A Ga atom (bonded to 4 O; to 5 O without the defect; 2.88 Å from the defect) at interstitial H (charge -1; as a hydroxyl; nearest metals Zn at 2.4 Å, Ga at 2.5 Å, In at 2.6 Å, Zn at 2.7 Å and Zn at 2.7 Å) in amorphous In-Ga-Zn oxide (In:Ga:Zn = 1:4:1) was studied in r2SCAN meta-GGA (remark: not checked against measurements; a learned potential made the glass; it may ionize in a larger cell; metals trap two of the electrons, and in HSE06 such forms are almost never as stable as charge +1; without the cell's charged background, about 0.2 eV higher per unit of positive charge; with the core hole its sign may differ), where its initial-state gallium 1s core-electron binding energy minus its mean value in the film without defects equals 0.48 eV and its initial-state ΔBE(Ga 1s) vs. the same atom without the defect equals 0.56 eV.